First-principles data

In experiments on HfO2 (phase not stated), the electronic permittivity is 4 (refractive index squared). Calculations on tetragonal HfO2 with PBE yield a minimum optical phonon frequency ω_min at the Γ point (imaginary modes negative) of 41.66 cm-1 and a one-third of the trace of the high-frequency dielectric tensor of 5.024.
Calculations on Ta5NbN6 (P-6) with BLYP yield a volume per atom of 12.0 Å³ per atom.